Compound  Symmetry  Case  Method  N(E) within ~0.2 eV of EF [states/eV per atom]
niobium(IV) sulfide  P42/mnm  (110) face, 8.5 Å film  PBEsol  0.685